GaGe₂Br₇ (P-1, triclinic) was studied in r2SCAN+D4, where its magnetic moment equals 0.0 μB/atom.
Within r2SCAN+U, KCo2O4 (I-4) is found to have a largest atomic moment of 2.87 μB, a magnetisation of 0.10 T and a lead of parallel spins over the best other order of -452 meV per magnetic atom.
SrCuBiF (P4/nmm, tetragonal) was studied in r2SCAN, where its magnetic moment equals 0.0 μB/atom.
Within r2SCAN, LiCa4SnGe2 (I4/mcm) is found to have a magnetic moment of 0.1 μB/atom.
Within PBE, Tm₂YbMg (Fm-3m, cubic) is found to have a shear modulus of 23 GPa and a Young's modulus of 57 GPa.
CaRu4B4 (P42/n) was studied in PBE, where its density equals 7.21 g/cm³, its cohesive energy equals 6.35 eV/atom and its states at Fermi level equals 0.89 per eV per atom.
LaSI (Pnma) was studied in PBE, where its volume equals 29 Å³/atom.
Within r2SCAN+rVV10, BaMn₂N₂ (P-3m1, trigonal) is found to have a density of 6.31 g/cm³, an energy above competing phases of 103 meV/atom, a cohesive energy of 4.38 eV/atom and a states at Fermi level of 0.25 per eV per atom.
Co9P (P4/m) was studied in r2SCAN, where its density equals 8.63 g/cm³, its energy above competing phases equals 142 meV/atom, its cohesive energy equals 4.59 eV/atom and its states at Fermi level equals 0.88 per eV per atom.
Within r2SCAN, TmMn₂Ge₂ (I4/mmm, tetragonal) (remark: 4f moments left out) is found to have a magnetic moment of 0.0 μB/atom.
Within r2SCAN, FeBe2Al2 (C2/m) is found to have a magnetic moment of 0.0 μB/atom.
Within r2SCAN, vanadium sesquioxide (C2/m, monoclinic) is found to have a formation energy of -2.5 eV/atom. In the lab, V2O3 (R-3c) shows a formation enthalpy of -1219 kJ/mol (298 K).